First-principles data

## magnesium monoxide (MgO), vacant magnesium site (Va_Mg), charge +2, spin 2, about D4h symmetry, nucleus: Mg with 6 O at 2.06 to 2.13 Å, 2.13 Å from the atom with the most spin, mean of 4 alike
HSE06 results
remark: HSE06, which gave the structure, may spread the hole too far; the isotropic part lacks core polarization
isotropic part of the ²⁵Mg hyperfine tensor: 0.95 MHz
²⁵Mg axial hyperfine parameter b (A∥ = a + 2b): 0.06 MHz